DFT-PBEsol predicts that manganese on Al sites in the Al$_{3}$Sc(111) / Ta-terminated WC-type TaN(0001) coincidence interface (1 solute per 0.87 nm², 1:4 surface unit cell match, twist angle 0°, TaN strain -1.6% and -1.6%) (remark: not checked against measurements; an idealized interface, with no sites tried inside the TaN) has a lowest segregation energy, referenced to a substitutional site in bulk Al$_{3}$Sc (negative values favour segregation) of 0.39 eV.
HSE06+D3(BJ) predicts that an O vacancy near the interface of amorphous SiO2 on monolayer MoS2 (6.5 Å into the amorphous SiO2 from interface 2, at a site bonded to 2 Si) (remark: one site in one model; shallow levels aren't counted) has an equilibrium defect charge for any Fermi-level position within the band gap of monolayer MoS$_{2}$ of 0.00 e.